Simulation summary

[r2SCAN+rVV10] Na₂SrCaCl₆ in R3, #146: electron density-of-states effective mass = 0.43 m_e, effective density of states at the conduction band edge at room temperature = 7.1e+18 cm^-3, CB1–CB2 separation = 0.97 eV, effective mass (holes) = 6.8 m_e, effective hole mass for density of states calculations = 5.8 m_e, valence-band effective DOS at room temperature = 3.5e+20 cm^-3